DFT results

Crystal	Case	Method	Remark	Result
HF attack on a Sc(OH)F(H2O)-NHSc(OH)2(H2O) cluster representing ScN with Sc–N bond rupture in aqueous medium	with 3 extra explicit water molecules and 1 M etchant, route where the new group first attaches to the metal	r2SCAN-D4/SMD//B3LYP-D4	this method missed its lab check; the change with temperature is unreliable; the metal has fewer neighbors than in many solids, so may react far more easily than its film; the metal may hold too few waters; ωB97M-V's barriers on metals are below measured ones; forms with a further bridge, which can be much lower, were left out	log10 of the Eyring rate per bond in s⁻¹ (80 °C, 1 mol/L of etchant) 7.1
acid hydrolysis of the Zr–O bond in the ZrO2 cluster model Zr(OH)3-OZr(OH)3 by aqueous H3O⁺	1 explicit waters beyond the reactants, c(etchant) = 1 mol/L, hydrolysis	PBE0-D3(BJ)/SMD//B3LYP-D4	this method missed its lab check; the change with temperature is unreliable; a structure keeps a stray imaginary mode; the metal has fewer neighbors than in many solids, so may react far more easily than its film; the metal may hold too few waters; with so few waters the barrier may be far off; ωB97M-V's barriers on metals are below measured ones; forms with a further bridge, which can be much lower, were left out	log10 of the Eyring rate per bond in s⁻¹ (80 °C, 1 mol/L of etchant) 5.7; log10 of the Eyring rate per bond in s⁻¹ (160 °C, 1 mol/L of etchant) 6.9
the aqueous cleavage of the Si-O bond of Si(OH)3-OC2H5 (a cluster model of deposited SiO2) by water	3 further explicit waters, in pure water, associative path	PBE0-D3(BJ)/SMD//B3LYP-D4	this method missed its lab check; the change with temperature is unreliable	log10 of the Eyring rate per bond in s⁻¹ (80 °C, in pure water) -2.1; log10 of the Eyring rate per bond in s⁻¹ (160 °C, in pure water) -1.2
Si–N bond cleavage in Si(OH)3-NHSi(CH3)3 (a cluster model of SiCN) by HF together with H3O⁺ in aqueous solution	1 M pre-complexed etchant, +3 explicit H2O, associative route	LC-ωPBE-D3(BJ)/SMD//B3LYP-D4	this method missed its lab check; the change with temperature is unreliable; ωB97M-V's Si-N barriers are far below those from measured etch rates	log10 of the Eyring rate per bond in s⁻¹ (80 °C, 1 mol/L of preassociated etchant) 6.9